First-principles data

formula & system & functional & remark & result \\
\hline
Hf vacancy on the Si-terminated (110) surface of FeB-type HfSi & top atoms rearranged into the most stable geometry found in the bulk-terminated surface cell & PBEsol & not checked against measurements & effective formation energy at 300 °C relative to the stoichiometric bulk crystal 0.55 eV \\
the gas-phase ion-pair formation e⁻ + SnMe(CF3) → SnMe⁺ + CF3⁻ + e⁻ & - & r2SCAN-D4//ωB97X-D3(BJ) & not checked against measurements & E_th (thermochemical, 0 K) 7.65 eV \\
amorphous SiO2 with 4.1 OH per nm² & band of the umbrella of CH3 bonded to C (one mode per cell) at the reacting site after the step O-H* + Si(nPr)(OMe)3 → O-Si(nPr)(OMe)2* + MeOH, 1.5 nm² cell & rev-vdW-DF2 & such values missed their lab check in r2SCAN+rVV10; one small patch, and a learned potential made the glass; the product may have lower forms & harmonic wavenumber 1362 1/cm \\
elementary step Al(N(CH₃)₂)(C₂H₅)* → N(CH₃)₂* + Al(C₂H₅)* on Al₃Ti(110) with Al termination & - & rev-vdW-DF2 & - & Al–N distance in the transition state, breaking bond 3.07 Å; absolute value of the transition-state imaginary frequency, frozen slab 117 1/cm; net Bader charge on the adsorbate in the activated complex -0.81 e; E_ZPE(TS) − E_ZPE(IS) -0.04 eV \\